Calculated properties

## rhombohedral CsIBr2 (cesium dibromoiodate(I)) (#166)
vdW-DF3-opt1 results
Debye temperature (elastic): 123.4 K